DFT results

gamma-Ca2SiO4 (Pnma) was studied in r2SCAN, where its formation energy equals -3.3 eV per atom. Measurements on Ca2SiO4 (Pnma) find a formation enthalpy of -2253 kJ/mol, or -3.336 eV/atom (γ, 298 K).
monoclinic TlHf₂ZrS₆ (Cm) was studied in r2SCAN, where its formation energy equals -1.6 eV per atom.